Calculated properties

At the r2SCAN+rVV10 level, monoclinic LaS4Tl5 (space group C2/m) shows a mean electron mass of 0.37 m_e.

At the HSE06 level, NaInGeTe4 (space group I-4) shows a computed least direct gap of 1.95 eV, a computed band gap with spin-orbit coupling of 1.32 eV and a computed least direct gap with spin-orbit coupling of 1.83 eV.

At the r2SCAN+U level, monoclinic CrO6Sr2W (space group P2_1/c) shows a mean Bader basin volume (Sr) of 15.5 Å³, a mean Bader basin volume (Cr) of 7.5 Å³, a mean Bader basin volume (W) of 9.3 Å³ and a mean Bader basin volume (O) of 12.3 Å³.

According to HSE06, monoclinic AgAsOSe (space group P2_1) has a computed least direct gap of 2.11 eV and a computed band gap with spin-orbit coupling of 2.09 eV.

At the r2SCAN+rVV10 level, La3MnAlSe7 (space group P63) shows an elastic constant (C11) of 95.0 GPa, an elastic constant (C12) of 30.8 GPa, an elastic constant (C13) of 45.1 GPa, an elastic constant (C33) of 61.3 GPa and an elastic constant (C44) of 32.8 GPa.

According to r2SCAN, monoclinic TaZr2 (space group Cm) has a states at the Fermi level of 1.28 per eV per atom.

At the r2SCAN+rVV10 level, CaLa2Te3 (space group P-3m1) shows an absorption of a small sphere in water (400 to 700 nm) of 12 μm²/μm³ and an absorption of a small sphere in water (700 to 1350 nm) of 21 μm²/μm³.

At the r2SCAN+rVV10 level, monoclinic Se3Ti (space group P2_1/m) shows a mean Bader charge (Ti) of 1.67 e and a mean Bader charge (Se) of -0.56 e.

According to r2SCAN+rVV10, C17H12N2 (space group P-1) has an energy of formation of 0.06 eV/atom.

At the r2SCAN level, hexagonal AsC2Zr3 (space group P6_3/mmc) shows a field gradient Vzz (C) of 0.30 ×10²¹ V/m², a field gradient's asymmetry (C) of 0.00, a field gradient Vzz (As) of -4.63 ×10²¹ V/m², a field gradient's asymmetry (As) of 0.00, a quadrupole coupling size (As) of 34.8 MHz and a highest NQR line (As) of 17.4 MHz.

According to r2SCAN, tetragonal O6Sc2Te (space group P4_2/mnm) has a shear modulus of 96.3 GPa, a Young's modulus of 247 GPa, a Poisson ratio of 0.28, a density of 4.90 g/cm³, a hydrostatic bulk modulus of 188 GPa and a universal anisotropy index of 1.2.

According to r2SCAN+rVV10, orthorhombic C2H8Cl2MnN4O2 (space group Iba2) has a mean field temperature of 22 K, a Curie Weiss temperature of -29 K, a magnon bandwidth of 2.0 meV and a fastest magnon speed of 1.0 km/s.

At the r2SCAN level, triclinic Bi6F8O5 (space group P1) shows an elastic constant (C11) of 96.7 GPa, an elastic constant (C12) of 32.8 GPa, an elastic constant (C13) of 38.7 GPa, an elastic constant (C22) of 126 GPa, an elastic constant (C23) of 46.1 GPa and an elastic constant (C33) of 119 GPa.

At the HSE06 level, BaCuSi2P3 (space group P21/m) shows a computed band gap of 1.12 eV.

According to r2SCAN+rVV10, monoclinic La4P2STe (space group P2/m) has a unscreened plasma energy of free electrons of 3.58 eV, a least unscreened plasma energy over polarisations of 3.26 eV, a lowest plasmon of 1.48 eV, a width of clear window above plasmon of 0.49 eV, a sunlight absorbed by an opaque piece of 61 % and a daylight through a 10 nm film of 68 %.

According to r2SCAN, orthorhombic CuS5TiY2 (space group Cmc2_1) has a quadrupole coupling size (Ti) of 14.3 MHz and a highest NQR line (Ti) of 3.00 MHz.